DFT results

ZnNiY<sub>2</sub>C [P4/mmm]
functional: optB86b-vdW
mean atomic volume: 17.9 Å³/atom

TaNi2Si2 [I4/mmm]
functional: WC
frequency of the lowest Γ-point optical mode (negative values denote imaginary frequencies): 132.8 cm⁻¹